Calculated properties

wurtzite AlN (space group P63mc), O on N's site next to O on N's site, charge -1, spin 1/2, about C1 symmetry, nucleus: Al with 4 N at 1.87 to 1.90 Å, 3.2 Å from the atom with the most spin / DD-PBE0 on HSE06 geometries (remark: this charge is never the stable one; the isotropic part lacks core polarization) / isotropic hyperfine parameter a for ²⁷Al 28.4 MHz / ²⁷Al dipolar hyperfine coupling b (A∥ = a_iso + 2b) 1.49 MHz
corundum (Al2O3), magnesium–zinc complex (Mg_Al–Zn_Al), charge +1, spin 3/2, about C1 symmetry, nucleus: Al with 6 O at 1.83 to 1.99 Å, 6.6 Å from the atom with the most spin / DD-PBE0 on HSE06 geometries (remark: the isotropic part lacks core polarization) / isotropic hyperfine parameter a for ²⁷Al -8.46 MHz / ²⁷Al dipolar hyperfine coupling b (A∥ = a_iso + 2b) 0.41 MHz